Calculated properties

At the r2SCAN+rVV10 level, orthorhombic silver indium diselenide (Cmmm, #65) shows a total magnetic moment per atom of 0.00 μ_B/atom.
According to MPB, on r2SCAN with the gap of HSE06, Ag2Zn2GeSiTe6 (P21) has a min. pitch of two adjacent waveguides operating at 1550 nm of 1195 nm.
At the r2SCAN meta-GGA level, tetragonal Pd4AgO5 (P4_2/m, #84) (remark: the magnetic order is undecided) shows a largest local moment of 0.25 Bohr magnetons, a saturation magnetization of 0.08 T, an unsigned degree of spin polarisation at E_F of 36 % and an energy of the lowest non-ferromagnetic order relative to the ferromagnetic state of 3 meV per magnetic atom.
According to Boltzmann equation in r2SCAN, CuHg2AlTe4 (I-4) (temperature: 300) has a κ_l,avg (300 K, phonon BTE, r2SCAN) of 1.19 W/m·K, a lattice thermal conductivity along the least conductive direction at 300 K (BTE, r2SCAN) of 1.17 W/m·K, a lattice thermal conductivity anisotropy ratio κ_max/κ_min at 300 K (BTE, r2SCAN) of 1.02, a mode-averaged phonon linewidth normalized by frequency at 300 K with the r2SCAN meta-GGA of 4.2 % and an off-diagonal share of the lattice thermal conductivity at 300 K from r2SCAN Boltzmann transport of 5.62 %.
At the r2SCAN+U+rVV10 level, monoclinic VClF2 (C2/m, #12) shows a shear modulus of 21 GPa and a tensile modulus of 54 GPa.
At the r2SCAN with the coupling to phonons level, rhombohedral Mg3B2 (R-3m, #166) (spin-orbit: if heavy) shows a Sommerfeld coefficient γ (r2SCAN, SOC-corrected where applicable) of 2.88 mJ/(mol K²).
At the r2SCAN+U level, Na3Li2Cu3Ti4O12 (C2/m) shows a B_0 of 114 GPa.
According to r2SCAN+U, quasi-harmonic to first order, La5Mo4O16 (P1) has a directionally averaged coefficient of linear thermal expansion α_L at 300 K from r2SCAN+U of 8.2 ×10⁻⁶ K⁻¹, a mean linear thermal expansion coefficient from 300 to 1000 K calculated with r2SCAN+U of 9.2 ×10⁻⁶ K⁻¹, a Grüneisen γ (r²SCAN+U, 300 K) of 1.30 and a r2SCAN+U thermal pressure coefficient at 300 K of 3.21 MPa/K.
At the r2SCAN+rVV10 level, orthorhombic HgAuAg (Ama2, #40) shows a current spin polarization (I_maj − I_min)/(I_maj + I_min) of 0.00 %, a square root of the Fermi-surface average of v_F² of 12.62 10⁵ m/s, a minimum directional plasma frequency of 7.36 eV, an electron mean free path–resistivity product λρ_0 of 9.9 10⁻¹⁶ Ω m², a ρλ along the best axis of 8.2 10⁻¹⁶ Ω m² and a resistivity–mean free path product along the least favorable axis of 11.8 10⁻¹⁶ Ω m².
At the HSE06 hybrid DFT level, tetragonal Pt2NiSe3 (P4_2/mbc, #135) shows a calculated electronic band gap of 1.14 eV.
At the an optimally tuned hybrid (PBE-based, with a spin-orbit correction) level, orthorhombic ordered Cd0.4Zn0.6In0.2Ga0.8AsS (Pmm2, #25) shows a calculated energy difference ΔE_g between the smallest direct and fundamental band gaps using the optimally tuned (OT) hybrid of 0.00 eV.
According to r2SCAN+rVV10, TlBi2AuTe4 (R-3m) has a ΔH_f of -0.20 eV/atom.
At the r2SCAN meta-GGA level, Sc4AsSe3 (P63/mmc) shows a V/N of 20.7 Å³/atom.
According to r2SCAN meta-GGA, tetragonal Hf15MgLi4N20 (P4/m, #83) has a minimum plasma frequency over polarization directions of 4.77 eV, a ratio of the second-largest to the largest principal plasma energy of 0.84, a solar absorptance of a flat surface of 41 %, a luminous transmittance in daylight (200 nm film) of 27 %, a plasmonic FOM (−Re ε/Im ε) at 555 nm of 0.00 and a R at 555 nm of 4 %.
At the DFT (PBEsol) level, hexagonal Au5K (P6/mmm, #191) shows a phonon-limited electrical resistivity at 300 K in the lowest-resistivity direction of 6.23 μΩ·cm, a maximum-to-minimum directional resistivity ratio of 2.02, a phonon contribution to the electrical resistivity at 77 K (Ziman formula) of 2.11 μΩ·cm, a relative temperature coefficient of the electron-phonon resistivity, d(ln ρ)/dT, at 300 K of 0.340 % per K, a Drude scattering time τ at 300 K of 17.6 fs and a ħω_p (PBEsol) of 5.44 eV.
At the r2SCAN meta-GGA level, monoclinic SnPtO4 (P2/m, #10) shows a V/N of 11.5 Å³/atom.
According to phonons alone in r2SCAN, at 300 K, tetragonal SnPd3Mg6 (P4/mmm, #123) has a r2SCAN electron mean free path at 300 K of 14.4 nm.
According to DFT (PBEsol), tetragonal Al4Zn3CaLi (P4/mmm, #123) has a ΔH_f of -0.20 eV/atom.
At the G₀W₀@r2SCAN (with r2SCAN's spin-orbit coupling added) level, ZrPtGe (P63mc) shows a calculated minimum direct band gap (G0W0+SOC) of 0.62 eV and a calculated offset of the smallest direct gap above the band gap in G0W0 with SOC of 0.21 eV.
According to r2SCAN+rVV10, rhombohedral aluminum orthovanadate (R-3, #148) has a V/N of 11.7 Å³/atom.
At the r2SCAN meta-GGA level, rhombohedral WNb4Ti3C8 (R-3m, #166) shows a ΔH_f of -0.71 eV/atom.
At the r2SCAN meta-GGA level, the (21-30) wurtzite lithium chloride surface shows an E_surf of 0.27 J/m2.
According to r2SCANh, monoclinic Hf3RbCs2Ge3SbO16 (Cc, #9) has a static dielectric constant ε_0 of 8.2.
At the r2SCAN meta-GGA level, triclinic Mg8AgLu2LiS12 (P1, #1) shows a shear modulus of 49 GPa and a tensile modulus of 120 GPa.